When CuGa2AsS2 (I-4m2) is calculated with HSE, the calculated min. direct gap is 1.17 eV and the calculated band gap in the presence of spin-orbit coupling is 1.17 eV.

When LiMoO2(PO4) (Pbcn) is calculated with HSE, the calculated min. direct gap is 4.04 eV and the calculated band gap in the presence of spin-orbit coupling is 4.04 eV.

We ran GW (G₀W₀@r2SCAN) on CuAu-ordered GaSb0.5As0.5 (P-4m2) and found that its calculated min. direct gap is 0.69 eV, its renormalisation factor Z at the valence-band maximum is 0.75, its QP weight at the CBM is 0.76, its calculated band gap in the presence of spin-orbit coupling is 0.51 eV and its calculated E_g^dir (with SOC) is 0.51 eV. In the lab, GaSb0.5As0.5 (alloy, F-43m) shows a band gap of 0.81 eV.

When SrGe2O5 (P-1) is calculated with r²SCAN, the calculated min. direct gap is 3.25 eV.

We ran r2SCAN+rVV10 on Ag2PbCdCl6 (silver lead cadmium chloride) (R-3) and found that its calculated min. direct gap is 3.29 eV and its calculated band gap in the presence of spin-orbit coupling is 2.88 eV.

We ran HSE on PbPdF5 (C2/c) and found that its calculated min. direct gap is 3.09 eV.

We ran HSE on C4H13N3NiO6V2 (P-1) and found that its calculated min. direct gap is 2.98 eV.

We ran HSE on Na2BaCeSe4 (sodium barium cerium selenide) (P2/m) and found that its calculated min. direct gap is 1.68 eV, its calculated band gap in the presence of spin-orbit coupling is 1.44 eV and its calculated E_g^dir (with SOC) is 1.58 eV.